Computed values

Bi$_2$S$_2$Se [R$\bar{3}$m, No. 166], 2D form, 2-layer stack by N12-SX -> calculated band gap 1.73 eV
CuAsSe$_2$(100) surface [Pna2$_1$, No. 33], 7.6 Å thick film by HSE -> calculated band gap 1.08 eV
Hf$_3$Zr$_2$S$_5$Se$_5$ [Cm, No. 8] by LDA -> calculated band gap 0.50 eV
ε-Au$_3$In(001) surface, 5.1 Å thick film by HSE -> calculated band gap 0.00 eV
SnGeSe$_2$ [P2$_1$/m, No. 11], 2D form, 2-layer stack by HSE -> calculated band gap 1.52 eV
ZrMnZn4 [F-43m] by GGA-PBEsol -> calculated band gap 0.00 eV
Fe$_2$Pt$_3$(010) surface [Fdd2, No. 43], 9.7 Å thick film by MS-PBEl -> calculated band gap 0.00 eV
NbRhP [Pnma] by HSE -> calculated band gap 0.00 eV; vs expt.: band gap 0 eV (C37 (Co2Si type), a metal, no gap)
CsMg$_4$As$_3$ [P4/mmm, No. 123] by LDA -> calculated band gap 1.28 eV
Ga$_6$AlInAs$_6$Sb$_2$ [Pm, No. 6] by HSE -> calculated band gap 0.57 eV
MgRh$_2$, (10$\bar{1}$0) thin film, thickness ≈ 13 Å, In substituted for the outermost Mg by HSE12s -> calculated band gap 0.00 eV
Ti$_6$CuTe$_2$, (10$\bar{1}$0) thin film, film thickness ~12 Å, plane indexed on the ordered lattice by r²SCAN -> calculated band gap 0.00 eV
AgTaN$_2$ [I$\bar{4}$2d, No. 122] by HSE12s -> calculated band gap 2.41 eV
CsBrF$_6$ [R$\bar{3}$m, No. 166] by HSE -> calculated band gap 5.00 eV
Ba$_3$SrLa$_2$O$_6$ [C2, No. 5] by HSE -> calculated band gap 0.00 eV
NaAgIn$_2$Te$_4$(100) surface [I$\bar{4}$2m, No. 121], 12.8 Å thick film by HSE -> calculated band gap 1.21 eV